When Sc2RuSi [#225] is calculated with r2SCAN, the electrical resistivity due to phonon scattering at 300 K in the direction of highest conductivity, calculated with r²SCAN is 32.78 μΩ cm, the ρ_max/ρ_min over crystal directions in r2SCAN is 1, the ρph(77 K) from Ziman's formula with r2SCAN is 6.16 μΩ cm, the temperature coefficient of the phonon-limited resistivity at 300 K in r2SCAN is 0.35 % per K, the electron transport lifetime τtr at 300 K (Drude model, r2SCAN) is 9.3 fs and the intraband plasma energy at the r2SCAN level is 4.02 eV.